crystalline NiCl2 (R-3m), etch reaction NiCl2(s) + CNCH3(g) → NiCl2(CNCH3)(g)
functional: r2SCAN+rVV10
remark: another spin state is close in energy
ΔE_rxn per atom removed (overall reaction): 1.21 eV

bulk NiF2 (P42/mnm), etch reaction NiF2(s) + 2 Hacac(g) → Ni(acac)2(g) + 2 HF(g)
functional: HSE06-D3(BJ)//r2SCAN+rVV10
remark: only r2SCAN+rVV10 has a lab check's verdict; another spin state is close in energy
ΔE_rxn per atom removed (overall reaction): 1.74 eV

(111) surface of copper with one adatom, reaction Cu* + 2 HCOOH(g) → Cu(HCOO)2(g) + H2(g) at the added Cu atom (originally bonded to 3 Cu), cell area 1.37 nm²
functional: rev-vdW-DF2//r2SCAN+rVV10
remark: not checked against measurements
ΔE_rxn per atom removed (overall reaction): 0.95 eV

clean α-Al2O3(0001), reaction Al* + 3 Hacac(g) → Al vacancy holding 3 H + Al(acac)3(g) at a top Al atom (originally bonded to 3 O), cell area 1.37 nm²
functional: rev-vdW-DF2//r2SCAN+rVV10
remark: r2SCAN+rVV10 missed its lab check on which materials etch
ΔE_rxn per atom removed (overall reaction): -2.81 eV

(-111) surface of β-ZrF4, reaction Zr* + 4 F* + 4 CH4(g) → Zr vacancy + Zr(CH3)4(g) + 4 HF(g) at a top Zr atom (originally bonded to 6 F), cell area 1.80 nm²
functional: rev-vdW-DF2//r2SCAN+rVV10
remark: r2SCAN+rVV10 missed its lab check on which materials etch
ΔE_rxn per atom removed (overall reaction): 11.84 eV

bare CuO(111) surface, reaction Cu* + 2 Hhfac(g) → Cu vacancy holding 2 H + Cu(hfac)2(g) at a top Cu atom (originally bonded to 3 O), cell area 1.39 nm²
functional: rev-vdW-DF2//r2SCAN+rVV10
remark: r2SCAN+rVV10 missed its lab check on which materials etch; another spin state is close in energy; its electronic state is in doubt; r2SCAN+rVV10 distorts this crystal's cell
ΔE_rxn per atom removed (overall reaction): -0.57 eV

fluorinated wurtzite ZnO(10-10) with 11.9 F/nm², reaction Zn* + 2 F* + 2 Hacac(g) → Zn vacancy + Zn(acac)2(g) + 2 HF(g) at a top Zn atom (originally bonded to 4 F and 1 O), cell area 1.34 nm²
functional: RPBE//r2SCAN+rVV10
remark: r2SCAN+rVV10 missed its lab check on which materials etch; the surface is metastable, as it has a lower form
ΔE_rxn per atom removed (overall reaction): 0.88 eV

bare bixbyite-type In2O3(111), reaction In* + 3 HCl(g) + 2 NH3(g) → In vacancy holding 3 H + InCl3(NH3)2(g) at a top In atom (originally bonded to 5 O), cell area 1.78 nm²
functional: rev-vdW-DF2//r2SCAN+rVV10
remark: not checked against measurements
ΔE_rxn per atom removed (overall reaction): -3.31 eV

crystalline GaF3 (R-3c), etch reaction GaF3(s) + 2 pyridine(g) → GaF3(py)2(g) (py = pyridine)
functional: ωB97M-V//r2SCAN+rVV10
remark: only r2SCAN+rVV10 has a lab check's verdict
ΔE_rxn per atom removed (overall reaction): 0.09 eV

α-AlF3(01-12), 5c site, reaction Al* + 3 F* + 2 Hhfac(g) → Al vacancy + AlF(hfac)2(g) + 2 HF(g) at a top Al atom (originally bonded to 5 F), cell area 1.92 nm²
functional: rev-vdW-DF2//r2SCAN+rVV10
remark: r2SCAN+rVV10 missed its lab check on which materials etch
ΔE_rxn per atom removed (overall reaction): 3.93 eV

crystalline MgO (Fm-3m), etch reaction MgO(s) + 2 HCOOH(g) → Mg(HCOO)2(g) + H2O(g)
functional: ωB97M-V//r2SCAN+rVV10
remark: only r2SCAN+rVV10 has a lab check's verdict
ΔE_rxn per atom removed (overall reaction): 1.04 eV

crystalline ScF3 (Pm-3m), etch reaction ScF3(s) + H(Me2amd)(g) → ScF2(Me2amd)(g) + HF(g) (Me2amd = N,N'-dimethylacetamidinate)
functional: ωB97M-V//r2SCAN+rVV10
remark: only r2SCAN+rVV10 has a lab check's verdict
ΔE_rxn per atom removed (overall reaction): 3.68 eV

(100) HfF4 with one additional HfF4 unit, reaction Hf* + 4 F* + 2 Hacac(g) → HfF2(acac)2(g) + 2 HF(g) at the added Hf atom (originally bonded to 6 F), cell area 1.52 nm²
functional: rev-vdW-DF2//r2SCAN+rVV10
remark: r2SCAN+rVV10 missed its lab check on which materials etch
ΔE_rxn per atom removed (overall reaction): 1.04 eV

crystalline SnF4 (I4/mmm), etch reaction SnF4(s) + H2(g) → SnHF3(g) + HF(g)
functional: r2SCAN+rVV10
ΔE_rxn per atom removed (overall reaction): 2.26 eV

a-HfO2 with an areal fluorine density of 6.7×10¹⁴ cm⁻², reaction Hf* + 4 F* + 3 H2(g) → Hf vacancy + HfH3F(g) + 3 HF(g) at a top Hf atom (originally bonded to 5 F and 1 O), cell area 1.19 nm²
functional: RPBE//r2SCAN+rVV10
remark: r2SCAN+rVV10 missed its lab check on which materials etch; one patch of a glass that a learned potential made; the surface is metastable, as it has a lower form
ΔE_rxn per atom removed (overall reaction): 8.00 eV

bulk CuI (F-43m), etch reaction CuI(s) + pyridine(g) → CuI(py)(g) (py = pyridine)
functional: HSE06-D3(BJ)//r2SCAN+rVV10
remark: only r2SCAN+rVV10 has a lab check's verdict
ΔE_rxn per atom removed (overall reaction): 0.97 eV

fluorinated monoclinic ZrO2(-111), with 18.0 F per nm², reaction Zr* + 4 F* + 4 SiCl4(g) → Zr vacancy + ZrCl4(g) + 4 SiFCl3(g) at a top Zr atom (originally bonded to already come out onto the surface, 6.4 Å from its site, and has 6 F), in a rebuilt form of the surface, 1.33 nm² cell
functional: RPBE//r2SCAN+rVV10
remark: r2SCAN+rVV10 missed its lab check on which materials etch; the surface has many rebuilt forms, and lower ones may exist; the surface is metastable, as it has a lower form
ΔE_rxn per atom removed (overall reaction): 0.02 eV

SrF2(111) facet, reaction Sr* + 2 F* + H2(g) → Sr vacancy + SrHF(g) + HF(g) at a top Sr atom (originally bonded to 7 F), cell area 1.29 nm²
functional: r2SCAN+rVV10
remark: this method missed its lab check on which materials etch
ΔE_rxn per atom removed (overall reaction): 9.07 eV

ZnF2(110) facet, reaction Zn* + 2 F* + 2 Al(CH3)3(g) → Zn vacancy + Zn(CH3)2(g) + 2 AlF(CH3)2(g) at a top Zn atom (originally bonded to 5 F), cell area 1.65 nm²
functional: ωB97M-V//r2SCAN+rVV10
remark: r2SCAN+rVV10 missed its lab check on which materials etch
ΔE_rxn per atom removed (overall reaction): 1.32 eV

InF3(01-12) facet, reaction In* + 3 F* + Ga(NMe2)3(g) → In vacancy + InF2(NMe2)(g) + GaF(NMe2)2(g) at a top In atom (originally bonded to 6 F), cell area 1.17 nm²
functional: rev-vdW-DF2//r2SCAN+rVV10
remark: r2SCAN+rVV10 missed its lab check on which materials etch
ΔE_rxn per atom removed (overall reaction): 3.91 eV

bulk Co crystal (P63/mmc), etch reaction Co(s) + 2 HCl(g) + TMEDA(g) → CoCl2(TMEDA)(g) + H2(g) (TMEDA = tetramethylethylenediamine)
functional: rev-vdW-DF2//r2SCAN+rVV10
remark: only r2SCAN+rVV10 has a lab check's verdict
ΔE_rxn per atom removed (overall reaction): -0.60 eV

LaF3(0001) facet, reaction La* + 3 F* + Zn(C2H5)2(g) → La vacancy + LaF2(C2H5)(g) + ZnF(C2H5)(g) at a top La atom (originally bonded to 9 F), cell area 1.33 nm²
functional: rev-vdW-DF2//r2SCAN+rVV10
remark: r2SCAN+rVV10 missed its lab check on which materials etch
ΔE_rxn per atom removed (overall reaction): 6.80 eV

MgCl2(10-14) facet, reaction Mg* + 2 Cl* + H2(g) → Mg vacancy + MgHCl(g) + HCl(g) at a top Mg atom (originally bonded to 5 Cl), cell area 1.56 nm²
functional: r2SCAN+rVV10
remark: this method missed its lab check on which materials etch
ΔE_rxn per atom removed (overall reaction): 5.27 eV

CuCl2(001) facet, reaction Cu* + 2 Cl* + 2 C2H6(g) → Cu vacancy + Cu(C2H5)2(g) + 2 HCl(g) at a top Cu atom (originally bonded to 4 Cl), cell area 1.67 nm²
functional: rev-vdW-DF2//r2SCAN+rVV10
remark: r2SCAN+rVV10 missed its lab check on which materials etch; a lower magnetic state may exist; its electronic state is in doubt
ΔE_rxn per atom removed (overall reaction): 5.61 eV